1. gaseous BCl2(iPr-amd)⁻, doublet, anion of: dichloro(N,N'-diisopropylacetamidinato)borane: ωB97X-D3(BJ) largest ∠Cl–B–N 117 degrees, ∠N–B–N 87 degrees